At the RPBE on r2SCAN+rVV10 geometries level, a zero-bias MIM junction of FE Hf₀.₅Zr₀.₅O₂(001) (Pca2_1) with Mo(110) on both sides (8 cation planes thick, ordered alloy, bcc Mo strained to fit the film, abrupt single-domain model, polarization counted from cubic fluorite, with W in place of all the outermost cations and 1 O added for each outermost cation at its top interface, polarized toward the top interface) (remark: not checked against measurements) shows an n-type Schottky barrier shift at the top interface with respect to the stoichiometric case of 0.04 eV. According to optB88-vdW//rev-vdW-DF2, the reaction Co(iPr-amd)2* → Co(iPr-amd)* + iPr-amd* on Co/Si-terminated CoSi(100) precovered with 5.1 Cl per nm² (1.56 nm² cell, iPr-amd: N,N'-diisopropylacetamidinate) (remark: the same calculation in rev-vdW-DF2 missed its lab check on clean surfaces' barriers; includes a transfer of charge that depends on the cell, and is probably overstated; the surface itself rearranges; the layer rearranges into a higher form than its reference, and a lower one may exist; a lower path may have been missed; no saddle was found on the path) has a top of the proposed energy profile, referenced to the adsorbed reactant of 1.30 eV. According to r²SCAN, V_O defect in the interface region of a-La₂O₃ on a-SiO₂ (distance to interface 1 = 1.8 Å, in a-La₂O₃, La coordination number 4) (remark: one site in one model; one charge is only metastable; the glass itself may hold the carrier; the defect moves or rebonds away from this site; a nearby site is lower; a lower state of another sort isn't counted; not converged with the cell's size; a lower structure may be missing; the same calculation in HSE06 missed its lab check) has an E_t − E_v (+2/+1), a-La₂O₃ of 3.79 eV. At the r²SCAN level, a Zn atom (neighbours O at 1.92 and 1.94 Å; H at 1.53 Å; nearest metal Zn at 2.87 Å; 1.53 Å from the defect) at an O vacancy with one H 3.0 Å away (charge -1; as H on metal; the missing O was bonded to 2 In and 1 Zn; the metals nearest to the vacant site are In at 1.4 Å, In at 2.4 Å, Zn at 2.6 Å, Ga at 3.1 Å and In at 3.7 Å) in amorphous InGaZnO4 of low density (4.75 g/cm³) (remark: not checked against measurements; a learned potential made the glass; metals trap two of the electrons, and in HSE06 such forms are almost never as stable as charge +1; without the cell's charged background, about 0.2 eV higher per unit of positive charge; with the core hole its sign may differ) shows an initial-state Zn 1s core-level shift (CLS) from the mean Zn binding energy in the defect-free film of -0.18 eV and a change in the atom's initial-state Zn 1s binding energy on introducing the defect of -0.25 eV. According to r2SCAN+rVV10//rev-vdW-DF2, the reaction Al(C2H5)(Cp)* → Al(Cp)* + C2H5* on Al-terminated D023-ZrAl3(110) (remark: this method puts whole depositions too far uphill) has a Δ_rE for separately adsorbed species of -0.15 eV. According to harmonic transition-state theory on r2SCAN+rVV10//rev-vdW-DF2, the reaction AlH3(N(CH3)3)* → AlH3* + N(CH3)3* on Ru(0001) precovered with 1.3 hfac per nm² (1.59 nm² cell, hfac: hexafluoroacetylacetonate) (remark: the same calculation in rev-vdW-DF2 missed its lab check on clean surfaces' barriers; may be too fast, as any rise to the separated fragments isn't counted) has a log10 of the reactive sticking probability at 300 °C, assuming no blocking by the layer of 0.0. At the PBE0-D3(BJ) on r2SCAN+rVV10 geometries level, the reaction Si-H + CH3OH → Si-OCH3 + H2 of one molecule with one Si-H bond in hydrogenated amorphous silicon, with 10% H (modelled as H12Si108) (at one 1.49 Å bond picked for a low product, with the attacked Si bonded to 1 H and 3 Si, and the leaving H to 1 Si) (remark: barely checked against measurements; a learned potential made the glass; probably about 0.2 eV too low, to judge by coupled cluster on molecules) shows an E_act with respect to the molecule's most favorable state next to the bond of 1.44 eV. At the PBEsol on HSE06 geometries level, S_Ge-Si_Ge in Ge-I (at the measured lattice, charge +1, spin 1/2, about Cs symmetry, nucleus: Ge with 4 Ge at 2.44 to 2.45 Å, 3.92 Å from the atom with the most spin, mean of 2 alike) (remark: the isotropic part lacks core polarization) shows an isotropic ⁷³Ge hyperfine constant of -12.7 MHz and an anisotropic ⁷³Ge hyperfine coupling constant b (A∥ = a + 2b) of -0.90 MHz. According to HSE06-D3(BJ)//r2SCAN+rVV10, the ligand transfer F* + HI → I* + HF, which hands I to a top Si atom (originally bonded to 3 O and 1 F) on a-SiO₂ with an areal fluorine density of 4.1×10¹⁴ cm⁻² (1.45 nm² surface cell) (remark: not checked against measurements; one patch of a glass that a learned potential made; the surface is metastable, as it has a lower form) has an adsorption energy E_ads prior to reaction, with negative values for exothermic adsorption of -0.39 eV, an overall reaction energy, separated reactants to separated products of 0.63 eV, a reaction energy from the separated reactants to the adsorbed products, before desorption of 0.46 eV and an E_des(product) of 0.16 eV. At the r²SCAN level, an O atom (bonded to 3 In and 1 Ga; 2.99 Å from the defect) at interstitial H (charge -1; as H on metal; nearest metals Ga at 1.6 Å, In at 2.3 Å, In at 2.9 Å, In at 3.5 Å and In at 3.6 Å) in In-Ga-O in the amorphous phase (In:Ga at. ratio 2:1) (remark: such values missed their lab check; a learned potential made the glass; usually not the lowest form at this charge; includes a lasting rearrangement of the glass) shows a nuclear quadrupole coupling constant C_Q of ¹⁷O of -2.77 MHz and an EFG asymmetry parameter η of 0.65. According to r2SCAN+rVV10, the band of the C-H stretch of CH2 bonded to C and two Rh (mixed with the C-H stretch of CH3 bonded to C; the higher in wavenumber of 2 such; one mode per cell) at the reacting site before the step Et* + H* → C2H6 (earlier: C2H6 dissociates at a bond to H) on bare Rh(111) (1.0 nm² cell) (remark: not checked against measurements) has an I_IR per cell (E ⊥ surface) of 4.4 km/mol. At the LDA level, Hf₀.₅Zr₀.₅O₂:Sn (Pca2₁, Sn on 6.25% of cation sites) ((001) film with ε_xx = ε_yy = +2% in the film plane, one Hf₁₅Zr₁₅Sn₂O₆₄ SQS supercell, all polar units switched together via the tetragonal phase) (remark: not checked against measurements; the tetragonal structure is no minimum here, so the path may pass by others) shows a ferroelectric switching barrier of 53.2 meV per formula unit, an energy of the polarization-reversed state with respect to the starting state, for a fixed dopant arrangement of 1.5 meV per formula unit and a spontaneous polarization P_s (half the switched charge along c) of 48.0 μC/cm².